Simulation summary

When Mg3La3Sc3CdIn2 [Imm2] is calculated with r²SCAN+SOC (remark: doubtful: it includes the strain energy of another functional's geometry), the energy of mixing from MgLaScIn and MgLaScCd in the F-43m structure is -3.084 meV/atom.